{"compound": "3R-molybdenum disulfide", "space_group": "R3m", "system": "Mn interstitial (Mn_i)", "method": "HSE06", "remark": "a lower state may be missing; a less sure level; may be too deep; less sure for a partly filled d or f shell; this method missed its lab check", "trap level Et − Ev (+1/+2) [eV]": 0.95, "trap depth Ec − Et (+1/+2) [eV]": 0.35, "trap level Et − Ev (0/+1) [eV]": 1.22, "trap depth Ec − Et (0/+1) [eV]": 0.08}
{"compound": "MgZnO2 in space group Pmc2₁ doped to 2.6×10²¹ cm⁻³ with Nb on the Mg sublattice (12.5% of sites)", "system": "ordered alloy, neutral dopants in a periodic supercell, undoped r2SCAN lattice parameters, without SOC", "method": "LAK on r2SCAN geometries", "remark": "the same calculation in HSE06 missed its lab check", "theoretical ΔEg (undoped host, same electron density, jellium background) [eV]": -0.029, "shift of the absorption edge to higher energy in the dopant-free host with the same number of extra electrons in jellium [eV]": 1.556, "electron optical mass in the jellium-doped pure host at equal carrier density [mₑ]": 0.595, "unscreened free-carrier plasma energy of the undoped crystal with as many electrons and a uniform neutralising background [eV]": 2.48}
{"compound": "N2O* → N2* + O* on Mo(110) precovered with 10.7 CO/nm²", "system": "A = 1.12 nm²", "method": "RPBE//rev-vdW-DF2", "remark": "the layer rearranges into a higher form than its reference, and a lower one may exist", "Ea of the reverse step, with the products adsorbed apart as the reference [eV]": 2.53}
{"compound": "Al7GaN8", "space_group": "Cm", "system": "Sc dopant on a Ga site (Sc_Ga), atomically ordered alloy", "method": "DD-RSH-CAM", "PL FWHM (300 K, electron capture, initial charge +1) [eV]": 0.62}
{"compound": "amorphous In-Ga-Zn oxide (In:Ga:Zn = 2:1:3)", "system": "O atom (bonded to 1 In, 1 Ga and 1 Zn at 1.82 to 2.13 Å), defect-free, quenched sample 5", "method": "LAK on r2SCAN geometries", "remark": "such values missed their lab check; a learned potential made the glass", "¹⁷O quadrupolar coupling constant C_Q [MHz]": 4.14}
{"compound": "third transition state in the aqueous cleavage of the Zn-O bond of Zn(OH)(H2O)2-OIn(OH)2(H2O) (a cluster model of an oxide of In, Ga, Zn or Sn, such as IGZO or ITO) by H2O2 (keeping its O-O bond)", "system": "3 further explicit waters, etchant at 1 mol/L, a path on which the metal first binds the new group; at this point: Zn-O breaks", "method": "B3LYP-D4/C-PCM", "Zn–O(leaving group) distance [Å]": 2.627, "modulus of the imaginary frequency ωi [cm^-1]": 85}
{"compound": "HZO (HfZrO4)", "space_group": "Pc", "system": "Co dopant on a Hf site (Co_Hf), polar orthorhombic phase, Hf and Zr in alternate (001) planes, charge 0, spin 5/2, about C1 symmetry, nucleus: Hf with 7 O at 2.01 to 2.35 Å, 3.97 Å from the atom with the most spin", "method": "r2SCAN on HSE06 geometries", "remark": "a lower, rearranged state exists", "Voronoi spin population of the atom [electrons]": -0.007}
{"compound": "reaction Ru(acac)2(CO)2* → Ru(CH3C(O)CHC(CH2)O)(acac)(CO)2* + H* on Ru(10-11)", "system": "acac: acetylacetonate", "method": "r2SCAN+rVV10//rev-vdW-DF2", "remark": "this method puts whole depositions too far uphill", "surface reaction energy ΔE, each adsorbate in its own cell [eV]": -0.92}
{"compound": "gas-phase formation of WH(O)2Cl and SiCl(CH3)3 from WO2Cl2 and SiH(CH3)3 via ligand exchange", "method": "ωB97X-D3(BJ)", "length of the first reactant's tungsten–chlorine bond undergoing reaction [Å]": 2.25, "BO_Mayer(W–Cl) of the reacting bond in reactant 1": 1.09, "first reactant's Hirshfeld charge on tungsten [e]": 0.78, "length of the reacting Si–H bond in the second reactant [Å]": 1.49, "Si-H Mayer BO (reacting bond, reactant 2)": 0.94, "Hirshfeld atomic charge q(Si) in the second reactant [e]": 0.36}
{"compound": "TiCl4 adsorbed on Al-terminated Al3Ti(110) precovered with 7.1 CH3 per nm²", "system": "1.4 nm² cell", "method": "r2SCAN+rVV10//rev-vdW-DF2", "remark": "the same calculation in rev-vdW-DF2 missed its lab check on clean surfaces; the layer has a lower arrangement that the search missed; the layer is metastable", "adsorption energy ΔE_ads (exothermic negative) [eV]": -0.36}
{"compound": "β-Si3N4", "space_group": "P63/m", "system": "Si on N's site next to Ti on Si's site, charge +2, spin 3/2, on the N site with 3 Si at a mean 1.74 Å, about Cs symmetry, nucleus: Ti with 5 N at 2.34 to 2.75 Å and 3 Si at 2.56 to 2.66 Å, part of the defect and with the most spin", "method": "r2SCAN on HSE06 geometries", "remark": "transition-metal guests' couplings missed their lab check; the ground state is unsure; much of the isotropic part may be the PAW potential's error; the orbital term is left out, and may be large; in a test radical the isotropic part was over 25% off the all-electron value", "⁴⁷Ti isotropic hyperfine coupling constant [MHz]": -4.39}
{"compound": "Mg and Sn co-doped wurtzite GaN (16.7% and 16.7% of cation sites, respectively)", "system": "cell and ions relaxed to zero stress, single Ga32Mg8Sn8N48 SQS cell", "method": "r2SCAN+rVV10", "remark": "this method missed its lab check", "ε∞ perpendicular to c": 5.72, "ion-clamped dielectric constant parallel to c": 5.92}
{"compound": "MgO", "space_group": "Fm-3m", "system": "Ga on Mg's site next to Ga on Mg's site, charge +1, spin 1/2, about C2v symmetry, nucleus: O with 5 Mg at 2.08 to 2.12 Å and 1 Ga at 2.16 Å, 2.16 Å from the atom with the most spin, mean of 2 alike", "method": "HSE06", "remark": "this charge is never the stable one", "site-projected net spin of p character (PAW sphere) [electrons]": 0.050}
{"compound": "S-doped BAs (F-43m, 6.25% of As sites substituted, 2.3×10²¹ cm⁻³)", "system": "regularly spaced neutral dopants, constrained to the pristine r2SCAN cell, no SO coupling", "method": "LAK on r2SCAN geometries", "remark": "the same calculation in HSE06 missed its lab check", "theoretical ΔEg (undoped host, same electron density, jellium background) [eV]": -0.019, "electron optical mass in the jellium-doped pure host at equal carrier density [mₑ]": 0.419, "unscreened free-carrier plasma energy of the undoped crystal with as many electrons and a uniform neutralising background [eV]": 2.74}
{"compound": "antipolar orthorhombic (Pbca) HfO2 with Se on 3.12% of the anion sites", "system": "σ = 0, Hf32O62Se2 supercell", "method": "r2SCAN+rVV10", "cell volume divided by the number of cation sites [Å^3]": 33.67}
{"compound": "cubic La2O3", "space_group": "Ia-3", "system": "Pb on La's site, on the 8a site with 6 O neighbours at a mean 2.45 Å", "method": "G0W0 from r2SCAN + r2SCAN relaxation energies", "remark": "spin-orbit coupling matters here, and is left out; r2SCAN misplaces the host's 4f levels; the host's gap may be too narrow; not converged with the cell's size; not checked against measurements", "trap level Et − Ev (-1/+1) [eV]": 2.10}
{"compound": "a free-standing (101) film of 6 cation layers cut from tetragonal (P42/nmc) ZrO2", "system": "indexed on a 3.6 × 3.6 × 5.2 Å cell, bare, doped with 1 Al for Zr and 1 F for O per 45 Å² cell, dopants in the second cation layer", "method": "r2SCAN+rVV10", "remark": "not checked against measurements; the k-mesh can miss a band edge", "ionization potential (IP) at the face nearest the dopants [eV]": 7.11, "ionisation energy of the far face [eV]": 7.15, "dopant-side electron affinity [eV]": 2.85, "electron affinity Eea of the film face away from the dopants [eV]": 2.89, "theoretical band gap Eg (counting any surface states) [eV]": 4.25}
{"compound": "amorphous Ga-Zn oxide (Ga:Zn = 1:5)", "system": "O atom (neighbours Ga at 1.82 Å (which has 3 O), Ga at 1.86 Å (4 O), Zn at 1.96 Å (4 O); 3.21 Å from the defect) at an O vacancy holding one H (charge 0; as H on metal; the missing O was bonded to 1 Ga and 2 Zn; nearest metals Zn at 1.8 Å, Zn at 2.1 Å, Zn at 2.7 Å, Ga at 2.7 Å and Zn at 2.8 Å)", "method": "r2SCAN", "remark": "not checked against measurements; a learned potential made the glass; this form is never the stable one in HSE06", "¹⁷O a_iso [MHz]": -54.6, "smallest-magnitude ¹⁷O A-tensor principal component [MHz]": -39.2, "principal ¹⁷O HFCC (middle in magnitude) [MHz]": -39.6, "¹⁷O hyperfine tensor eigenvalue of greatest magnitude [MHz]": -85.0}
{"compound": "outward migration of F at the CsCl-structured RuSi(110) surface with mixed Ru/Si termination", "system": "least tightly bound of 7 adsorbed F per cell (9.6 per nm²), returning to its most stable surface site from its most stable site up to 2.15 Å below, with the others kept on the surface", "method": "BEEF-vdW on rescaled rev-vdW-DF2 geometries", "remark": "not checked against measurements; a host atom moved far off its site; metastable, as a structure with a displaced host atom lies over 1 eV lower; the saddle leads to a state with a displaced host atom; not the effective barrier, as the route passes a lower minimum that would trap the atom", "saddle-point energy relative to the initial site, ZPE not included [eV]": 0.21}
{"compound": "the reactant complex of the gas-phase ligand exchange Nb((CH3)3CN)(N(CH3)2)3 + Al(CH3)2Cl → Nb((CH3)3CN)(N(CH3)2)2Cl + Al(N(CH3)2)(CH3)2", "system": "singlet", "method": "ωB97X-D3(BJ)", "entropy difference ΔS vs. free reactants (298 K, 1 bar) [J/(mol K)]": -212.6, "Hirshfeld partial charge summed over the first reactant's atoms [e]": 0.21}
{"compound": "monoclinic hafnium oxide", "space_group": "P21/c", "system": "pair made of a S dopant on an O site and a Ta dopant on a Hf site (S_O–Ta_Hf), lowest-energy configuration for each charge state", "method": "r2SCAN", "remark": "not checked against measurements", "lowest principal value of the elastic dipole tensor for q = +1, EF = E_VBM (positive = expansive) [eV]": -6.1, "middle principal elastic dipole moment at charge +1, Fermi level at VBM (sign convention: positive expands the crystal) [eV]": 2.2, "largest principal value of the elastic dipole tensor in charge state +1 with the Fermi level at the VBM (positive for lattice expansion) [eV]": 17.9}
{"compound": "α-cristobalite SiO2(101) with 4.9 single silanols per nm²", "system": "etch step (*NH)Si(CH3)3 + HF(g) → *NH2 + SiF(CH3)3(g) (HF breaking the last Si-N back bond), 1.63 nm² cell", "method": "r2SCAN+rVV10", "outward surface dipole change per cell from before to after the step, with any gas-phase product removed [e Å]": -0.05}
{"compound": "transition state in the aqueous cleavage of the Si-O bond of Si(C2H5)(CH3)2-OSiH3 (a cluster model of a silylated oxide or low-k film) by acid hydrolysis with H3O⁺", "system": "3 further explicit waters, etchant at 1 mol/L, direct path with no adduct; at this point: Si-O forms, Si-O breaks and 2 H transfers", "method": "ωB97M-V/SMD//B3LYP-D4", "Wiberg bond index (WBI) for the Si-O bond to the departing group": 0.45, "net atomic charge of the silicon centre from intrinsic atomic orbitals [e]": 1.50, "IAO atomic charge on the departing O atom [e]": -0.84, "Wiberg bond index of the forming Si–O bond": 0.16}
{"compound": "ScF3 (bulk)", "space_group": "Pm-3m", "system": "etch reaction ScF3(s) + 2 THF(g) → ScF3(THF)2(g)", "method": "ωB97M-V//r2SCAN+rVV10", "remark": "only r2SCAN+rVV10 has a lab check's verdict", "overall energy of reaction per atom etched [eV]": 1.26}